At the MS1 level, Al$_2$GaBAs$_4$ (Pmm2) shows a hole mass (harmonic mean over directions) of 0.220 m_e.
At the PBEsol level, Bi$_2$InSbSe$_6$ (Pm) (remark: doubtful: the gap is so narrow that the bands may be inverted) shows a hole mass (harmonic mean over directions) of 0.636 m_e.
At the r²SCAN level, Mg$_2$HgZnSeTe$_3$ (Cm) shows a hole mass (harmonic mean over directions) of 0.246 m_e, a highest zone-centre vibration of the computed cell of 289.7 cm⁻¹ and an energy of mixing from Mg3ZnSeTe3 and Hg3ZnSeTe3 in the Cm structure of 18.48 meV/atom.
At the mBJ level, SrSiF (R$\bar{3}$m) shows a hole mass (harmonic mean over directions) of 2.143 m_e.
At the AM05 level, GeAl$_2$O$_4$ (Ama2) shows a hole mass (harmonic mean over directions) of 2.250 m_e.
At the vdW-DF-cx level, K$_2$RbBiF$_6$ (R3) (remark: doubtful) shows a hole mass (harmonic mean over directions) of 6.475 m_e.
At the r²SCAN level, Sr$_2$SbSnP (P2$_1$/m) shows a hole mass (harmonic mean over directions) of 2.455 m_e.
According to r2SCAN+SOC, Ca$_4$As$_2$HI (R$\bar{3}$m) has a hole mass (harmonic mean over directions) of 0.796 m_e.
According to N12, Li$_3$H$_3$As$_2$ (Pm) has a hole mass (harmonic mean over directions) of 0.582 m_e.
According to optB88-vdW, ScBiSb$_2$Se$_2$Te$_4$ (Pm) has a hole mass (harmonic mean over directions) of 0.254 m_e.
According to mTASK, Rb3Cl2Br (P-3m1) (remark: doubtful) has a hole mass (harmonic mean over directions) of 4.739 m_e.
According to r²SCAN, CsRbAu2Te2Se4 (C2) has a hole mass (harmonic mean over directions) of 0.844 m_e, a highest zone-centre vibration of the computed cell of 231.4 cm⁻¹ and an energy of mixing from CsAuTeSe2 and RbAuTeSe2 in the C2/c structure of 3.116 meV/atom.
According to PBEsol, Pb5SeTe4 (C2/m) (remark: doubtful) has a hole mass (harmonic mean over directions) of 0.107 m_e.
At the r²SCAN level, HfSiGe$_2$O$_8$ (Cmm2) shows a hole mass (harmonic mean over directions) of 1.635 m_e.
According to LDA, Pb$_2$MnI$_6$ (P$\bar{3}$1m) (remark: doubtful) has a hole mass (harmonic mean over directions) of 0.933 m_e.
At the r2SCAN+D3(BJ) level, Ba$_2$SbAsO$_7$ (Imma) shows a hole mass (harmonic mean over directions) of 1.439 m_e.
At the PBEsol level, La$_3$BiSe$_3$ (C2/m) shows a hole mass (harmonic mean over directions) of 0.369 m_e.
According to r2SCAN+D3(BJ), RbCdBiF$_6$ (P312) (remark: doubtful) has a hole mass (harmonic mean over directions) of 6.589 m_e.
At the TASK level, WMoO$_4$ (R3m) shows a hole mass (harmonic mean over directions) of 0.494 m_e.
At the r²SCAN level, Sc$_6$YInO$_{12}$ (R$\bar{3}$) shows a hole mass (harmonic mean over directions) of 2.320 m_e.
According to r2SCAN+D3(BJ), Sc2AsPSe8 (C2) (remark: doubtful) has a hole mass (harmonic mean over directions) of 0.605 m_e.
At the LDA level, Ba2ZrPbO6 (I4/m) (remark: doubtful) shows a hole mass (harmonic mean over directions) of 2.675 m_e.
According to LDA, HgPb3STe3 (R3m) has a hole mass (harmonic mean over directions) of 0.235 m_e.
According to r²SCAN, K$_4$Ta$_3$NbO$_{12}$ (Im$\bar{3}$m) (remark: doubtful) has a hole mass (harmonic mean over directions) of 1.476 m_e.
According to r2SCAN+rVV10+SOC, Li$_2$ZrI$_6$ (R$\bar{3}$) has a hole mass (harmonic mean over directions) of 0.579 m_e.
According to MGGAC, In$_5$P$_2$As$_3$ (I$\bar{4}$m2) has a hole mass (harmonic mean over directions) of 0.187 m_e.
At the MS-B86bl level, RbKSe (P4$_2$/mmc) shows a hole mass (harmonic mean over directions) of 2.973 m_e.
At the HLE17 level, TaPtIn (F-43m) shows a hole mass (harmonic mean over directions) of 0.122 m_e.
According to rVV10, YBi$_3$Se$_4$F$_4$ (P3m1) has a hole mass (harmonic mean over directions) of 1.312 m_e, a shear modulus (Hill average) of 15.30 GPa, a Young's modulus (Hill average) of 39.04 GPa, an elastic constant C11 of 96.23 GPa, an elastic constant C12 of 37.84 GPa and an elastic constant C13 of 19.14 GPa.
At the WC level, CsCaAs (P4/nmm) (remark: doubtful) shows a hole mass (harmonic mean over directions) of 1.053 m_e.
At the TASK level, Mg3HgO4 (Pmmm) shows a hole mass (harmonic mean over directions) of 1.031 m_e.
At the PBEsol level, Li$_2$BaSnTe$_2$Se$_2$ (Fmm2) shows a hole mass (harmonic mean over directions) of 0.573 m_e, a shear modulus (Hill average) of 13.92 GPa, a Young's modulus (Hill average) of 35.77 GPa, a Poisson's ratio (Hill average) of 0.285 and a longitudinal speed of sound in a polycrystal of 3.075 km/s.